Simulation summary

CoNiCu [I4mm]
functional: AM05
net moment: 0.72 μB per atom

tetragonal In₄PAsN₂ [#111]
functional: PET-OMAD-S (machine-learned potential)
energy of formation: 0.06 eV per atom